| formula | space group | method | result |
|---|---|---|---|
| Sc8CO3N4 | R-3m | DFT-r2SCAN | color coordinate L* 49; a* (CIELAB colour) -8; color parameter b* -7; CIELAB chroma C* 10 |
| KLi$_{2}$(OH)$_{3}$ | P2$_{1}$/m | r2SCAN+rVV10 | bulk modulus B 39 GPa |
| FrCuCrTe$_{3}$ | P2$_{1}$/m | r2SCAN+rVV10 | V$_{zz}$ at the Fr nucleus -19.2 ×10²¹ V/m²; EFG asymmetry parameter η at the Fr site 0.67; V$_{zz}$ at the Cu nucleus -2.36 ×10²¹ V/m²; EFG asymmetry parameter η at the Cu site 0.91; size of the Cu NMR quadrupolar coupling C$_{Q}$ 12.6 MHz; position of the highest-frequency peak in the copper NQR spectrum 7.09 MHz |
| ErMn$_{2}$ | Cmcm | DFT-r2SCAN | first-neighbor distance r(Mn–Mn) 2.72 Å; nearest-neighbour bond length d(Er–Mn) 3.18 Å |